Calculated properties

- surface reaction RuOF4(ads) + B(ads) → RuOF3(ads) + BF(ads) on Ru(0001): r2SCAN+rVV10//rev-vdW-DF2 (remark: the same calculation in rev-vdW-DF2 missed its lab check; a lower path, on which other bonds change too, may exist) activation barrier with respect to the separately adsorbed reactants 1.16 eV
- surface reaction CH2CCHC(ads) + O(ads) → CHCCHC(ads) + OH(ads) on Rh(111): r2SCAN+rVV10//rev-vdW-DF2 (remark: the same calculation in rev-vdW-DF2 missed its lab check; the slab's lower magnetic state isn't used) activation barrier with respect to the separately adsorbed reactants 1.67 eV
- reaction Ir(CH2CHCHCH2)(Cp)* + O* → Ir(cyclo[CCHCHCHCH])(CH2CHCHCH2)* + OH* on Ir(111): RPBE//rev-vdW-DF2 (remark: a lower path, on which other bonds change too, may exist) activation barrier with respect to the separately adsorbed reactants 0.71 eV
- the reaction H2O* + O* → 2 OH* on Si-terminated C54-TiSi2(111): optB88-vdW//rev-vdW-DF2 (remark: the same calculation in rev-vdW-DF2 missed its lab check) activation barrier with respect to the separately adsorbed reactants 0.05 eV
- the reaction CH2CCH* + O* → CHCCH* + OH* on W(110): r2SCAN+rVV10//rev-vdW-DF2 (remark: the same calculation in rev-vdW-DF2 missed its lab check) activation barrier with respect to the separately adsorbed reactants 1.94 eV
- surface reaction C2H5(ads) + O(ads) → C2H4(ads) + OH(ads) on Mo(110): rev-vdW-DF2 (remark: this method missed its lab check) activation barrier with respect to the separately adsorbed reactants 1.26 eV
- Ti(N(CH3)2)2Cl2* + Al(CH3)3* → Ti(N(CH3)2)2Cl* + Al(CH3)3Cl* on the Al-terminated γ-TiAl(110) surface: RPBE//rev-vdW-DF2 (remark: the saddle is only one stage's, and another may be higher; DFT didn't follow the whole path) activation barrier with respect to the separately adsorbed reactants 0.60 eV
- the reaction Al(C2H5)3Cl* + CoCl* → Al(C2H5)2Cl* + Co(C2H5)Cl* on Al/Co-terminated CoAl(110): optB88-vdW//rev-vdW-DF2 (remark: the same calculation in rev-vdW-DF2 missed its lab check; the program warned about an electronic state; the path may rise further; the barrier may be far too high, as the path may not begin at the reactant's lowest pose; only an estimate, as no saddle converged; further bonds break past the saddle) activation barrier with respect to the separately adsorbed reactants 1.03 eV
- the reaction HI* + O* → OH* + I* on Si-terminated NiSi2(111): RPBE//rev-vdW-DF2 (remark: the path may rise further; only an estimate, as no saddle converged) activation barrier with respect to the separately adsorbed reactants 0.18 eV
- SiI_ads + H_ads -> HI_ads + Si_ads on t-MoSi2(112) (Si-terminated): rev-vdW-DF2 (remark: this method missed its lab check; the surface itself rearranges; only an estimate, as no saddle converged) activation barrier with respect to the separately adsorbed reactants 1.25 eV
- surface reaction TaCl5* + AlCl3* ⟶ AlCl4* + TaCl4* on the Al-terminated Al3Ta(110) slab: RPBE//rev-vdW-DF2 (remark: close to its periodic image, so may depend on the cell's size; the barrier may be too low, as DFT didn't follow the whole path) activation barrier with respect to the separately adsorbed reactants 0.96 eV
- reaction RuCp2* + H* → Ru(Cp)* + CpH* on Al-terminated RuAl(100): r2SCAN+rVV10//rev-vdW-DF2 (remark: the same calculation in rev-vdW-DF2 missed its lab check; the path may rise further; only an estimate, as no saddle converged) activation barrier with respect to the separately adsorbed reactants 1.78 eV
- reaction Co(tmeda)Cl2* + SiCl3* → Co(tmeda)Cl* + SiCl4* on Co/Si-terminated CoSi(100), tmeda: tetramethylethylenediamine: rev-vdW-DF2 (remark: this method missed its lab check; the saddle has no imaginary mode on a rigid slab; the barrier may be far too high, as the path may not begin at the reactant's lowest pose) activation barrier with respect to the separately adsorbed reactants 2.10 eV
- the reaction Sc(C2H5)Cp2* + H* → ScCp2* + C2H6* on Al/Sc-terminated Al3Sc(111): RPBE//rev-vdW-DF2 activation barrier with respect to the separately adsorbed reactants 0.84 eV
- the reaction Al(CH3)* + H* → Al* + CH4* on Al-terminated Al3Ti(110): RPBE//rev-vdW-DF2 (remark: a lower path, on which other bonds change too, may exist) activation barrier with respect to the separately adsorbed reactants 1.78 eV
- the reaction Ni(tmeda)Cl2* + SiI3* → Ni(tmeda)Cl* + SiClI3* on Ni/Si-terminated NiSi(111), tmeda: tetramethylethylenediamine: rev-vdW-DF2 (remark: this method missed its lab check; the path may rise further; only an estimate, as no saddle converged) activation barrier with respect to the separately adsorbed reactants 0.62 eV